DFT results

With r2SCAN with HSE06 band edges, we obtain for a Ru atom occupying a Ga lattice site in cubic Ga₇AlAs₈ (F-43m) (atomically ordered alloy, substitution at the 4a Wyckoff site, 4 neighbouring As atoms, average site–As distance 2.46 Å) a no-phonon line energy for electron trapping by the defect in charge state +1 of 0.75 eV.
With r2SCAN with HSE06 band edges + a polaron self-interaction correction, we obtain for a Li atom occupying a Ga lattice site in corundum-type gallium oxide a no-phonon line energy for electron trapping by the defect in charge state -1 of 2.97 eV, a relaxation energy for electron capture in charge state -1 of 1.21 eV, a mean energy of the phonons coupled to electron capture by a center of charge -1 of 56 meV, a lower limit on the Huang–Rhys factor for electron capture by a center of charge -1 of 21.5, a classical barrier for nonradiative electron capture in the -1 charge state of 0.64 eV and an emission FWHM at 300 K for electron capture in charge state -1 of 0.69 eV.
With DD-RSH-CAM, we obtain for Ca on Ga's site in Ga3AlP4 (P-43m) (an ordered alloy) (remark: this method missed its lab check on levels) a no-phonon line energy for electron trapping by the defect in charge state 0 of 1.99 eV, a relaxation energy for electron capture in charge state 0 of 0.22 eV, a mean energy of the phonons coupled to electron capture by a center of charge 0 of 29 meV, a lower limit on the Huang–Rhys factor for electron capture by a center of charge 0 of 7.8, a classical barrier for nonradiative electron capture in the 0 charge state of 3.54 eV and an emission peak energy for radiative electron capture in charge state 0 of 1.77 eV.
With r2SCAN with HSE06 band edges, we obtain for a Rh atom occupying a B lattice site in zinc-blende boron nitride a no-phonon line energy for electron trapping by the defect in charge state +1 of 3.17 eV, a relaxation energy for electron capture in charge state +1 of 0.43 eV, a mean energy of the phonons coupled to electron capture by a center of charge +1 of 130 meV, a lower limit on the Huang–Rhys factor for electron capture by a center of charge +1 of 3.3, a classical barrier for nonradiative electron capture in the +1 charge state of 4.38 eV and an emission FWHM at 300 K for electron capture in charge state +1 of 0.56 eV.
With DD-RSH-CAM, we obtain for Rh on Ge's site in alpha-quartz GeO2 (P3121) a zero-phonon energy for hole capture at a centre of charge -1 of 4.88 eV, a relaxation energy for hole capture in charge state -1 of 1.42 eV, an average phonon energy for hole capture in charge state -1 of 73 meV, a classical hole capture barrier from the configuration coordinate diagram (initial charge -1) of 2.12 eV, a PL band maximum ħω_max for radiative capture of a VBM hole in charge state -1 of 3.47 eV and a full width at half maximum of the emission band at 300 K for hole capture at charge -1 of 0.80 eV.
With r2SCAN+rVV10 with HSE06 band edges, we obtain for a Cu atom occupying a Mg lattice site in cubic Mg₃CdTe₄ (P-43m) (alloy with an ordered atomic arrangement) (remark: this method missed its lab check on levels) a no-phonon line energy for electron trapping by the defect in charge state 0 of 1.83 eV, a relaxation energy for electron capture in charge state 0 of 0.21 eV, a mean energy of the phonons coupled to electron capture by a center of charge 0 of 22 meV, a lower limit on the Huang–Rhys factor for electron capture by a center of charge 0 of 9.7, a classical barrier for nonradiative electron capture in the 0 charge state of 3.13 eV and an emission FWHM at 300 K for electron capture in charge state 0 of 0.25 eV.
Calculations on a Pt atom occupying a Li lattice site in ferroelectric lithium tantalate with DD-RSH-CAM (remark: a charge may not be stable) yield a zero-phonon energy for hole capture at a centre of charge +2 of 3.90 eV, a relaxation energy for hole capture in charge state +2 of 1.92 eV, an average phonon energy for hole capture in charge state +2 of 56 meV, a lower bound on the HR factor for hole capture at charge +2 of 34.2, a classical hole capture barrier from the configuration coordinate diagram (initial charge +2) of 0.51 eV and a PL band maximum ħω_max for radiative capture of a VBM hole in charge state +2 of 1.97 eV.
Calculations on interstitial Ti in zircon-type ZrSiO₄ with DD-RSH-CAM (remark: a lower state may be missing; this method missed its lab check on levels) yield a zero-phonon energy for hole capture at a centre of charge +2 of 4.41 eV, a relaxation energy for hole capture in charge state +2 of 1.10 eV, an average phonon energy for hole capture in charge state +2 of 81 meV, a lower bound on the HR factor for hole capture at charge +2 of 13.5, a classical hole capture barrier from the configuration coordinate diagram (initial charge +2) of 2.51 eV and a PL band maximum ħω_max for radiative capture of a VBM hole in charge state +2 of 3.32 eV.
With DD-RSH-CAM, we obtain for Fe on Zr's site in HfZrO4 (P-1) (an ordered alloy) (remark: this method missed its lab check on levels) a zero-phonon energy for hole capture at a centre of charge -2 of 4.54 eV, a relaxation energy for hole capture in charge state -2 of 1.09 eV, an average phonon energy for hole capture in charge state -2 of 72 meV, a lower bound on the HR factor for hole capture at charge -2 of 15.3, a classical hole capture barrier from the configuration coordinate diagram (initial charge -2) of 2.72 eV and a PL band maximum ħω_max for radiative capture of a VBM hole in charge state -2 of 3.45 eV.
Calculations on C on Se's site in Zn4SeS3 (P-43m) (an ordered alloy) with DD-RSH-CAM yield a zero-phonon energy for hole capture at a centre of charge -2 of 2.34 eV, a relaxation energy for hole capture in charge state -2 of 0.64 eV, an average phonon energy for hole capture in charge state -2 of 31 meV, a lower bound on the HR factor for hole capture at charge -2 of 20.9, a classical hole capture barrier from the configuration coordinate diagram (initial charge -2) of 1.12 eV and a PL band maximum ħω_max for radiative capture of a VBM hole in charge state -2 of 1.70 eV.
Calculations on Ir on In's site in InAl3As4 (P-43m) (an ordered alloy) with DD-RSH-CAM yield a no-phonon line energy for electron trapping by the defect in charge state 0 of 1.13 eV, a relaxation energy for electron capture in charge state 0 of 0.24 eV, a mean energy of the phonons coupled to electron capture by a center of charge 0 of 27 meV, a lower limit on the Huang–Rhys factor for electron capture by a center of charge 0 of 9.2, a classical barrier for nonradiative electron capture in the 0 charge state of 0.81 eV and an emission peak energy for radiative electron capture in charge state 0 of 0.89 eV.
Calculations on interstitial Fe in tetragonal MgZnSe₂ (P-4m2) (alloy with an ordered atomic arrangement) with DD-RSH-CAM (remark: a lower state may be missing; this method missed its lab check on levels) yield a zero-phonon energy for hole capture at a centre of charge +1 of 2.61 eV, a relaxation energy for hole capture in charge state +1 of 0.96 eV, a PL band maximum ħω_max for radiative capture of a VBM hole in charge state +1 of 1.65 eV and a full width at half maximum of the emission band at 300 K for hole capture at charge +1 of 0.54 eV.